Computed values

With r2SCAN, we obtain for Au5Pd6Zr (Cmmm) an unscreened Drude ħω_p of 4.60 eV, an unscreened plasma energy (minimum over polarisation directions) of 4.42 eV, a plasmonic figure of merit −ε′/ε″ at 633 nm of 0.03, a solar energy absorption of an opaque layer of 38 %, a fraction of daylight transmitted by a 10-nm-thick film of 18 % and a hyperbolic bandwidth of 0.00 eV.
With r2SCAN+rVV10, we obtain for TaAg2RbTe4 (Ama2) a heat of formation of -0.48 eV atom⁻¹.
With r2SCAN+U, we obtain for CrScK2O4 (P2/m) a density of states effective mass for electrons of 2.1 mₑ, a CB effective density of states at 300 K of 7.4e+19 cm⁻³, an energy difference from the first conduction band to the next with the same spin of 0.26 eV, a valence-band hole effective mass of 6.5 mₑ, a hole DOS effective mass of 10 mₑ and a 300 K effective density of valence-band states N_V of 8.2e+20 cm⁻³.
Calculations on AlAu2Mg (Fm-3m) with r2SCAN yield an Au 5d contribution to N(E_F) in states per eV per Au atom of 0.064 and an Al 3p contribution to N(E_F) in states per eV per Al atom of 0.38.
With r2SCAN, we obtain for Co4Hf3P4 (Immm) a net spin moment of 0.00 μB per atom.
With r2SCAN+rVV10, we obtain for ammonium polyphosphate form II (NH4PO3) a density of states effective mass for electrons of 0.51 mₑ, a CB effective density of states at 300 K of 9.1e+18 cm⁻³, an energy separation to the next conduction band of 1.21 eV, a valence-band hole effective mass of 15 mₑ, a hole DOS effective mass of 14 mₑ and a 300 K effective density of valence-band states N_V of 1.4e+21 cm⁻³.
With r2SCAN+U shifted to the HSE06 gap, we obtain for KCo(HCO2)3 (P6322) a n_o(589 nm) of 1.52 and a refractive index at 589 nm for light polarized along c of 1.62.
With r2SCAN shifted to the HSE06 gap, we obtain for CuAsS2 (Pna21) a refractive index along the a axis at 589 nm of 3.89, a refractive index for 589 nm light polarised parallel to the b-axis of 3.31 and a refractive index at 589 nm for light polarized along c of 3.48.
Calculations on CoYLiF6 (P42nm) with r2SCAN+U shifted to the HSE06 gap yield an absorption threshold for vertical transitions at α = 1 μm⁻¹ of 7.71 eV, a calculated optical absorption onset relative to E_g of 2.46 eV, an absorption threshold for vertical transitions at α = 10 μm⁻¹ of 7.95 eV, a linear absorption coefficient (direct transitions, 589 nm) of 0.00 per μm and a photovoltaic efficiency limit of a 0.5 μm film from direct optical transitions of 0.0 %.
With r2SCAN+U, we obtain for SrCuNi2F8 (Cmmm) a heat of formation of -2.60 eV atom⁻¹.
With r2SCAN+rVV10, we obtain for V3InSb5 (P6/mmm) a logarithmic volume derivative of the magnetic moment of 1.75 and a modulus of hydrostatic compression of 38.7 GPa.
Calculations on NiLiRb5Si2O8 (C2/c) with r2SCAN+U yield a shear modulus of 16.5 GPa, a Young's modulus (Y) of 43.2 GPa, a Poisson's ratio (μ) of 0.31, a ρ of 3.77 g/cm³, a modulus of hydrostatic compression of 36.6 GPa and a universal anisotropy index (5G_V/G_R + K_V/K_R − 6) of 2.7.